r2SCAN+rVV10 run on RuSi2O7 (P1) (remark: the magnetic order is undecided) finished: maximum on-site magnetic moment = 1.10 Bohr magnetons, volume magnetization μ0M = 0.05 T
r²SCAN run on SrCuScF6 (P1) finished: E_f = -3.55 eV/atom